According to DFT-PBEsol, polar orthorhombic (Pca21) HfO2 with Al on 6.25% of the cation sites and compensating vacancies on 1.56% of the O sites (stress-free, one quasi-random Hf30Al2O63 cell, uniform polarization reversal with oxygen crossing the cation planes, through Pbcm) (remark: not checked against measurements) has a switching barrier of 153.2 meV per formula unit, an energy of the reversed state relative to the start, with the dopants left in place of 12.2 meV per formula unit and a spontaneous polarization (half the charge switched along c) of 71.4 μC/cm².
At the HSE06+rVV10 on r²SCAN+rVV10 geometries level, one Nb atom on a perfect hexagonal SiO2 bilayer sheet without a substrate (remark: not checked against measurements) shows a barrier to pass through the sheet from where it lands of 0.71 eV and a barrier to pass through the sheet from its deepest site of 1.31 eV.
At the ωB97M-V/SMD//B3LYP-D4 with no outer waters level, [Ga(NH3)2(OH)(H2O)3]²⁺(aq) (octahedral, spin multiplicity 1) shows a lowest Wiberg bond order from Ga to ammonia of 0.45, a highest Wiberg bond order from Ga to ammonia of 0.46, a Wiberg bond order from Ga to hydroxide of 0.66, a lowest Wiberg bond order from Ga to water of 0.32 and a highest Wiberg bond order from Ga to water of 0.33.
At the r²SCAN+rVV10 level, polar o-Hf0.5Zr0.5O2 with 6.25% of the cations replaced by Mg and 3.12% of the O sites left vacant as compensation ((001) film, εxx = εyy = -2%, single SQS cell (Hf15Zr15Mg2O62)) (remark: not checked against measurements) shows a lattice constant a of 5.116 Å, a lattice constant b of 4.944 Å and a lattice constant c of 5.142 Å.
At the DFT-PBEsol level, the band of the Si-O stretch of OH bonded to Si (mixed with the motion of the slab's own bonds; the lower in wavenumber of 2 such; one mode per cell) at the reacting site after the step O-H* + Mo(NtBu)2(NMe2)2 → O-Mo(NtBu)2(NMe2)* + HNMe2 on Q³ α-cristobalite SiO2(101) surface (4.9 SiOH nm⁻²) (1.6 nm² supercell) (remark: not checked against measurements; the product may have lower forms; rough, from few k-points) shows an infrared intensity (per cell, summed over both in-plane directions) of 160 km/mol.
At the PBE0-D3(BJ)//ωB97X-D3(BJ) level, e + SbBr3 → Br + SbBr2+ + 2e (dissociative ionization, gas phase) (remark: not checked against measurements) shows a thermochemical threshold energy at 0 K of 10.87 eV.
According to r²SCAN+rVV10, the (010) 180° domain wall in orthorhombic Pca21 HfO2 (with the tetragonal pattern reversed and the polar layers in register, which is locally Pbca, strained across the polar axis by -1.5% along a and 0% along b) (remark: not checked against measurements) has a wall energy of -50.6 mJ/m², a barrier for the whole wall to move one step (with oxygen crossing the cation plane) of 242.2 mJ/m², a change in polarization across the wall (with oxygen crossing the cation plane) of 135.3 μC/cm² and an expansion across the wall of -3 pm.
According to r²SCAN (VASP), Ti on Ru's site at the intrinsic stacking fault on (111) in Ru (Fm-3m) (remark: this method missed its lab check) has a change in the fault energy per 1% of sites (estimated for a dilute random solution) of 1.5 mJ/m².